Crystal; System; Theory; Remark; Result
a-InGaZnO (In:Ga:Zn = 2:1:2); "O atom (bonded to 2 In, 1 Ga and 1 Zn; 3.92 Å from the defect) at interstitial H (charge +1; as a hydroxyl; nearest metals In at 2.5 Å, Zn at 2.7 Å, In at 2.8 Å, Ga at 2.9 Å and In at 3.1 Å)"; r2SCAN; "such values missed their lab check; a learned potential made the glass; the sign means little, as η is near 1"; "C_Q(¹⁷O) 3.02 MHz; electric field gradient asymmetry parameter 0.96"
amorphous In2O3; "O atom (bonded to 4 In; 3.35 Å from the defect) at an O vacancy (charge 0; the missing O was bonded to 3 In; nearest metals In at 1.7 Å, In at 2.0 Å, In at 2.6 Å, In at 3.8 Å and In at 3.8 Å)"; r2SCAN; "such values missed their lab check; a learned potential made the glass; it may ionize in a larger cell; the sign means little, as η is near 1"; "C_Q(¹⁷O) -1.57 MHz; electric field gradient asymmetry parameter 0.91"
reduced-density amorphous InGaZnO4 (ρ = 4.75 g cm⁻³); "O atom (bonded to 1 In, 1 Ga and 2 Zn; 2.93 Å from the defect) at an O vacancy holding one H (charge +1; as H on metal; the missing O was bonded to 2 In and 1 Zn; nearest metals In at 1.7 Å, In at 2.4 Å, Ga at 3.1 Å, Zn at 3.3 Å and In at 3.6 Å)"; LAK on r2SCAN geometries; "such values missed their lab check; a learned potential made the glass"; C_Q(¹⁷O) 2.95 MHz
a-InGaZnO (In:Ga:Zn = 2:3:1); "O atom (bonded to 1 In and 3 Ga; to 3 Ga without the defect; 2.46 Å from the defect) at interstitial H (charge -1; as H on metal; nearest metals Ga at 1.8 Å, In at 2.0 Å, Ga at 2.8 Å, Ga at 3.0 Å and Ga at 3.2 Å)"; LAK on r2SCAN geometries; "such values missed their lab check; a learned potential made the glass; usually not the lowest form at this charge"; C_Q(¹⁷O) 3.23 MHz
amorphous indium gallium oxide with an atomic In:Ga ratio of 2:1; O atom (bonded to 4 In and 1 Ga at 1.93 to 2.56 Å), defect-free, melt-quenched sample 2; r2SCAN with semicore states; "such values missed their lab check; a learned potential made the glass; the sign means little, as η is near 1"; C_Q(¹⁷O) -0.71 MHz
amorphous indium zinc oxide with an atomic In:Zn ratio of 1:2; "O atom (neighbours Zn at 1.99 Å (which has 4 O), Zn at 2.01 Å (4 O), In at 2.14 Å (5 O), In at 2.31 Å (6 O); 2.35 Å from the defect) at interstitial H (charge -1; as H on metal; nearest metals Zn at 1.5 Å, In at 2.2 Å, Zn at 2.5 Å, In at 2.6 Å and Zn at 2.8 Å)"; LAK on r2SCAN geometries; "such values missed their lab check; a learned potential made the glass; usually not the lowest form at this charge; includes a lasting rearrangement of the glass"; "C_Q(¹⁷O) 2.61 MHz; electric field gradient asymmetry parameter 0.37"
amorphous indium gallium oxide with an atomic In:Ga ratio of 1:2; "O atom (bonded to 2 In and 1 Ga; 3.55 Å from the defect) at an O vacancy holding one H (charge -1; as H on metal; the missing O was bonded to 4 In; nearest metals In at 2.0 Å, In at 2.1 Å, In at 2.2 Å, In at 2.8 Å and Ga at 3.3 Å)"; LAK on r2SCAN geometries; "such values missed their lab check; a learned potential made the glass; metals trap two of the electrons, and in HSE06 such forms are almost never as stable as charge +1; the sign means little, as η is near 1"; C_Q(¹⁷O) -3.01 MHz
a-InGaZnO (In:Ga:Zn = 2:1:1); "O atom (bonded to 2 In and 1 Zn; 2.95 Å from the defect) at an O vacancy holding one H (charge +1; as H on metal; the missing O was bonded to 3 In and 1 Zn; nearest metals In at 1.9 Å, In at 2.2 Å, In at 2.3 Å, Ga at 3.5 Å and Zn at 3.5 Å)"; HSE06 on r2SCAN geometries; "such values missed their lab check; a learned potential made the glass; includes a lasting rearrangement of the glass"; C_Q(¹⁷O) 3.10 MHz